Simulation summary

## [WOF(OH)₃]⁻ anion in water, distorted trigonal bipyramidal, doublet
ωB97M-V/SMD//B3LYP-D4 with no outer waters results
intrinsic atomic orbital charge on W: 1.96 e
intrinsic atomic orbital charge on the F ligand: -0.64 e
mean intrinsic atomic orbital charge per hydroxide ligand: -0.51 e
intrinsic atomic orbital charge on the oxo ligand: -0.78 e
intrinsic atomic orbital charge on the most positive H: 0.390 e
spin population on W: 0.95